Calculated properties

[G0W0@r2SCAN] alpha-quartz-type GaAsO4 [P3121], gap: G0W0: calculated lowest direct QP bandgap (G0W0, before subtracting the exciton binding energy) = 6.73 eV
[HSE06 hybrid DFT] hexagonal Be7O6S [P6_3]: calculated band gap = 7.77 eV
[r2SCAN+rVV10] W5Mo2Te14 [Ama2]: cell volume per atom = 27.0 Å³ per atom
[r2SCAN meta-GGA] L10 PdAu [P4/mmm], (101) surface: γ_surf = 1.23 J m⁻²
[r2SCAN meta-GGA] (010) triclinic BiTaO4 surface: γ_surf = 0.67 J m⁻²
[r2SCAN+rVV10] trigonal Na2SrO2 [P-3m1]: cell volume per atom = 14.9 Å³ per atom
[r2SCAN meta-GGA] rhombohedral KLi5Nb6O12 [R-3m]: cell volume per atom = 10.0 Å³ per atom
[r2SCAN meta-GGA] (10-1) monoclinic Li2Nb4O11 surface [C2/c] (remark: perhaps lowered by a distortion): γ_surf = 0.91 J m⁻²
[r2SCAN meta-GGA] (101) orthorhombic CuBeAlSiPN5 surface [C222_1]: γ_surf = 2.26 J m⁻²
[r2SCAN meta-GGA] Cu2NiGe [P-3m1], (10-11) surface: workfunction = 4.61 eV
[r2SCAN meta-GGA] triclinic OsAs2Se [P1]: formation energy per atom = -0.27 eV atom⁻¹
[r2SCAN+rVV10] orthorhombic Na2SrTeI2 [Ibam]: conduction-band density of states effective mass = 1.37 m0, m*_DOS,h = 2.84 m0, minimum energy separation to the next conduction band for states near the CBM = 0.06 eV, lightest principal electron mass = 0.37 m0, electron effective mass in the heaviest direction = 3.14 m0, energy of the lowest opposite-spin conduction state above the conduction band minimum = 0.00 eV
[r2SCAN+rVV10] orthorhombic ordered In0.5Ga0.5As [Pmc2_1]: bulk elastic modulus = 66 GPa
[r2SCAN meta-GGA] NaRhO3 [R-3]: D_calc = 4.74 g cm⁻³, decomposition energy ΔEd (compound minus competing phases) = 34 meV/atom, crystal binding energy relative to isolated atoms = 4.10 eV atom⁻¹
[r2SCAN meta-GGA] tetragonal TaW6Ir [P4/nmm]: cell volume per atom = 16.0 Å³ per atom
[r2SCAN meta-GGA] tetragonal Hf3Ru2Tl2 [I4/mmm]: net magnetic moment μ = 0.00 μB per atom